First-principles data

GW (G0W0@PBEsol) predicts that the sodium palladium oxide Na2PdO3 in C2/m has a computed minimum direct band gap of 2.562 eV.
r²SCAN predicts that the scandium platinum silicide ScPtSi in I4_1md (constrained to the GdPtSi lattice) has a computed band gap of 0.00 eV.
r²SCAN predicts that the scandium yttrium nitride Sc5YN6 in P4/mmm has a hole eff. mass (directional harmonic avg.) of 0.349 m_e.
r2SCAN+D3(BJ) predicts that the titanium tin platinum sulfide Ti2SnPtS8 in P2/m ((001) in-plane biaxial strain of +0.5%) has a cell volume per atom of 20.3 Å3/atom.